Cu2Lu2Sr2Se3S3 [Cm] by r2SCAN → softest optical mode frequency at q = 0 (negative if unstable) 52.47 cm⁻¹, mean electronic dielectric constant ε∞ 6.388, zero-frequency electronic refractive index (directional average) 2.527
RbCsS [R-3m] by PET-OMAD-S (machine-learned potential) → softest optical mode frequency at q = 0 (negative if unstable) 40.09 cm⁻¹, average lattice thermal conductivity at 300 K 1.215 W/mK, 300 K lattice thermal conductivity (LTC) transverse to the c axis 1.222 W/mK, κL along the c axis at 300 K 1.202 W/mK, direction-averaged lattice contribution to the thermal conductivity at 300 K with every element isotopically pure 1.216 W/mK
Be3CdS3Se [Pmm2], +3% strain applied along the [100] axis by PBEsol → softest optical mode frequency at q = 0 (negative if unstable) 68.73 cm⁻¹
HgSr2O2Cl2 [C2/m] by PBEsol → softest optical mode frequency at q = 0 (negative if unstable) 38.46 cm⁻¹, mean electronic dielectric constant ε∞ 3.616, zero-frequency electronic refractive index (directional average) 1.901
PtV3N [Pm-3m] by HSE06 → softest optical mode frequency at q = 0 (negative if unstable) 149.0 cm⁻¹
TiGeSi2O8 [Immm], ε_biax = -1.6% in the (001) plane by r²SCAN+D3(BJ) → softest optical mode frequency at q = 0 (negative if unstable) 120.3 cm⁻¹, mean electronic dielectric constant ε∞ 4.308, zero-frequency electronic refractive index (directional average) 2.076
AgCa2LiBr6 [R3] by PBEsol+D3 → softest optical mode frequency at q = 0 (negative if unstable) 44.23 cm⁻¹
Hf2Se3Te [Cm], at 8 gigapascals by r²SCAN+D3(BJ) → softest optical mode frequency at q = 0 (negative if unstable) 66.43 cm⁻¹